gas-phase dissociative ionization e⁻ + ZrF2(NMe2)2 → ZrF2(NMe2) + NMe2⁺ (rearranged) + 2 e⁻
functional: r2SCAN-D4//ωB97X-D3(BJ)
remark: not checked against measurements
thermochemical onset at 0 K: 9.51 eV

the gas-phase dissociative electron attachment e⁻ + BMe2(OPh) → BMe(OPh) + CH3⁻
functional: r2SCAN-D4//ωB97X-D3(BJ)
remark: not checked against measurements
thermochemical onset at 0 K: 4.23 eV

gas-phase ion-pair formation e⁻ + Te(NHMe)(NEtMe) → Te(NHMe)⁻ + NEtMe⁺ (rearranged) + e⁻
functional: CCSD(T)//ωB97X-D3(BJ)
remark: not checked against measurements
thermochemical onset at 0 K: 5.48 eV

gas-phase dissociative electron attachment e⁻ + Co(CO)2(NO)(NCMe) → Co(CO)2(NCMe)⁻ + NO, NCMe: acetonitrile
functional: ωB97M-V//ωB97X-D3(BJ)
remark: not checked against measurements; the double hybrid and the other functionals disagree; spin-contaminated
thermochemical onset at 0 K: 0.13 eV

gas-phase ion-pair formation e⁻ + Te(tBu)Cl → TeCl⁻ + tBu⁺ + e⁻
functional: B2GP-PLYP-D3(BJ)//ωB97X-D3(BJ)
remark: not checked against measurements
thermochemical onset at 0 K: 6.54 eV

gas-phase dissociative electron attachment e⁻ + LaCl3(NMe3) → LaCl2(NMe3)⁻ + Cl
functional: r2SCAN-D4//ωB97X-D3(BJ)
remark: not checked against measurements; a ground state's spin is unsure
thermochemical onset at 0 K: 4.98 eV

gas-phase dissociative ionization e⁻ + Se(tBu)2 → Se(tBu) + tBu⁺ + 2 e⁻
functional: ωB97M-V//ωB97X-D3(BJ)
remark: not checked against measurements
thermochemical onset at 0 K: 8.95 eV

gas-phase dissociative ionization e⁻ + Se(NH2)(OtBu) → Se(NH2)⁺ + OtBu + 2 e⁻
functional: PBE0-D3(BJ)//ωB97X-D3(BJ)
remark: not checked against measurements
thermochemical onset at 0 K: 10.76 eV

gas-phase ion-pair formation e⁻ + PdCl2(cod) → PdCl2⁻ + cod⁺ + e⁻, cod: 1,5-cyclooctadiene
functional: PBE0-D3(BJ)//ωB97X-D3(BJ)
remark: not checked against measurements
thermochemical onset at 0 K: 7.12 eV

gas-phase dissociative electron attachment e⁻ + MnCp(CO)2(CNMe) → MnCp(CO)2⁻ + CNMe, CNMe: methyl isocyanide
functional: B2GP-PLYP-D3(BJ)//ωB97X-D3(BJ)
remark: not checked against measurements; the double hybrid and the other functionals disagree; spin-contaminated
thermochemical onset at 0 K: 2.25 eV

gas-phase dissociative ionization e⁻ + SbMe2(NiPr2) → SbMe2 + NiPr2⁺ (rearranged) + 2 e⁻
functional: PBE0-D3(BJ)//ωB97X-D3(BJ)
remark: not checked against measurements
thermochemical onset at 0 K: 6.73 eV

gas-phase ion-pair formation e⁻ + Cu(nacnac)(N2) → Cu(N2)⁻ + nacnac⁺ (rearranged) + e⁻, nacnac: N,N'-dimethyl-2,4-pentanediiminato
functional: r2SCAN-D4//ωB97X-D3(BJ)
remark: not checked against measurements
thermochemical onset at 0 K: 7.89 eV

gas-phase dissociative electron attachment e⁻ + Sb(tBu)Cl2 → Sb(tBu)Cl⁻ + Cl
functional: CCSD(T)//ωB97X-D3(BJ)
remark: not checked against measurements
thermochemical onset at 0 K: 1.93 eV

gas-phase dissociative ionization e⁻ + GaCl2(NMe2) → GaCl2 + NMe2⁺ (rearranged) + 2 e⁻
functional: CCSD(T)//ωB97X-D3(BJ)
remark: not checked against measurements
thermochemical onset at 0 K: 9.07 eV

reaction BH₂(NiPr₂)(g) + e⁻ → BH₂⁺(g) + NiPr₂(g) + 2e⁻
functional: CCSD(T)//ωB97X-D3(BJ)
remark: not checked against measurements
thermochemical onset at 0 K: 13.80 eV

the gas-phase dissociative ionization e⁻ + ZrCl4(AsH3) → ZrCl4⁺ + AsH3 + 2 e⁻
functional: CCSD(T)//ωB97X-D3(BJ)
remark: not checked against measurements
thermochemical onset at 0 K: 11.67 eV

gas-phase dissociative ionization e⁻ + SiCl(NMe2)2 → Si(NMe2)2 + Cl⁺ + 2 e⁻
functional: CCSD(T)//ωB97X-D3(BJ)
remark: not checked against measurements
thermochemical onset at 0 K: 15.73 eV

gas-phase ion-pair formation e⁻ + SiMe2F(NHSiMe3) → SiMeF(NHSiMe3)⁺ + CH3⁻ + e⁻
functional: CCSD(T)//ωB97X-D3(BJ)
remark: not checked against measurements
thermochemical onset at 0 K: 10.03 eV

gas-phase dissociative ionization e⁻ + HiPr-fmd → (CH3)2CHNHCHNC(CH3)2 + H⁺ + 2 e⁻, parent molecule: N,N'-diisopropylformamidine
functional: CCSD(T)//ωB97X-D3(BJ)
thermochemical onset at 0 K: 17.29 eV

electron-induced ion-pair dissociation of gaseous MoO₂Cl₂(AsH₃) into AsH₃⁺ and MoO₂Cl₂⁻
functional: CCSD(T)//ωB97X-D3(BJ)
remark: not checked against measurements; some of this molecule's thresholds have a large triples correction
thermochemical onset at 0 K: 7.20 eV

the gas-phase dissociative electron attachment e⁻ + IrCp(CO)(thf) → IrCp(CO)⁻ + THF, thf: tetrahydrofuran
functional: ωB97M-V//ωB97X-D3(BJ)
remark: not checked against measurements
thermochemical onset at 0 K: -0.37 eV

gas-phase dissociative ionization e⁻ + W(CO)5(PMe3) → W(CO)4(PMe3) + CO⁺ + 2 e⁻
functional: B2GP-PLYP-D3(BJ)//ωB97X-D3(BJ)
remark: not checked against measurements
thermochemical onset at 0 K: 16.13 eV

the gas-phase dissociative electron attachment e⁻ + Mn(OH)(Me-amd) → Mn(Me-amd) + OH⁻, Me-amd: N,N'-dimethylacetamidinato
functional: B2GP-PLYP-D3(BJ)//ωB97X-D3(BJ)
remark: not checked against measurements
thermochemical onset at 0 K: 2.68 eV

gas-phase dissociative electron attachment e⁻ + GeCl3(OMe) → GeCl3 + OCH3⁻
functional: CCSD(T)//ωB97X-D3(BJ)
remark: not checked against measurements
thermochemical onset at 0 K: 2.28 eV